Within DFT (LDA), Ni4In5Ga3 in P-43m (on the lattice of Pt4In5Ga3) (remark: doubtful) is found to have a N(E) within ~0.4 eV of E$_F$ of 0.504 states/eV per atom.

Within DFT-PBE, AlLa$_3$O$_9$Ti$_2$ in P4/mmm (at 16 gigapascals) is found to have a N(E) within ~0.4 eV of E$_F$ of 0.247 states/eV per atom.

Au$_{10}$BaSr in P6/mmm was studied in PBEsol+D3(BJ), where its N(E) within ~0.4 eV of E$_F$ equals 0.372 states/eV per atom.

Within DFT-PBEsol, Co$_7$Mo$_3$Ti$_3$ in R3m (-0.75% (11$\bar{2}$0) biaxial strain) is found to have a N(E) within ~0.4 eV of E$_F$ of 1.191 states/eV per atom, an E(ε) − E(0) of 2.256 meV per atom and a ⟨σ$_∥$⟩ (tension positive) of -3.622 GPa.